Calculated properties

Sr-Ga compound SrGa2 (P6/mmm, hexagonal), face: (1 0 1), rich: Sr | r²SCAN | surface energy of the lowest termination of (101) at the Sr-rich limit 0.55 J/m² | work function of the lowest termination of (101) at the Sr-rich limit 2.38 eV